| Formula | Space group | System | Theory | Result | measured |
|---|---|---|---|---|---|
| calcium tin sulfide Ca2SnS4 | P21/m, no. 11 | non-spin-polarized | r2SCAN+rVV10 | crystal density 3.41 g/cm3; cohesive energy (E_coh) 4.33 eV atom⁻¹ | Ca2SnS4 (orthorhombic, Pnma): density 2.9256 g/cm³ (calculated from X-ray cell) |
| zirconium boride Zr5B4 | Immm, no. 71 | - | r²SCAN | crystal density 6.28 g/cm3; decomposition energy ΔEd (compound minus competing phases) 72 meV per atom; cohesive energy (E_coh) 6.55 eV atom⁻¹; DOS at the Fermi level 0.58 per eV per atom | - |
| Rb2TeI6 | Fm-3m | - | r2SCAN+rVV10 | crystal density 4.54 g/cm3; decomposition energy ΔEd (compound minus competing phases) 11 meV per atom; cohesive energy (E_coh) 2.31 eV atom⁻¹ | - |
| AlBN2 | P21, no. 4 | - | r²SCAN | crystal density 2.94 g/cm3; decomposition energy ΔEd (compound minus competing phases) 72 meV per atom; cohesive energy (E_coh) 6.27 eV atom⁻¹ | - |
| NaFe5O8 | P4332 | - | r2SCAN+U | crystal density 4.73 g/cm3; decomposition energy ΔEd (compound minus competing phases) -1 meV per atom | - |
| HfTa4C4As | P63/mmc, no. 194 | - | r²SCAN | crystal density 13.57 g/cm3; decomposition energy ΔEd (compound minus competing phases) 14 meV per atom; cohesive energy (E_coh) 7.92 eV atom⁻¹; DOS at the Fermi level 0.26 per eV per atom | - |
| calcium antimonide Ca3Sb | Cmcm, no. 63 | - | r²SCAN | crystal density 2.89 g/cm3; decomposition energy ΔEd (compound minus competing phases) 9 meV per atom; cohesive energy (E_coh) 2.99 eV atom⁻¹; DOS at the Fermi level 0.14 per eV per atom | - |
| TiSi2N4 | Fd-3m | - | r²SCAN | crystal density 4.14 g/cm3; cohesive energy (E_coh) 5.87 eV atom⁻¹ | - |
| silver bromide AgBr | P-421m, no. 113 | - | r²SCAN | crystal density 6.20 g/cm3; decomposition energy ΔEd (compound minus competing phases) 21 meV per atom; cohesive energy (E_coh) 2.54 eV atom⁻¹ | AgBr (Fm-3m): density 6.477 g/cm³, cohesive energy 118.7 kcal/mol (298 K) |
| cobalt zirconium sulfide CoZr3S6 | Cm, no. 8 | - | r²SCAN | crystal density 4.22 g/cm3; decomposition energy ΔEd (compound minus competing phases) 31 meV per atom | - |
| CaGeP2 | I-42d, no. 122 | - | r²SCAN | crystal density 3.14 g/cm3; decomposition energy ΔEd (compound minus competing phases) 90 meV per atom; cohesive energy (E_coh) 3.82 eV atom⁻¹ | - |
| indium titanium nitride InTiN2 | P3, no. 143 | - | r²SCAN | crystal density 6.18 g/cm3; decomposition energy ΔEd (compound minus competing phases) 67 meV per atom | - |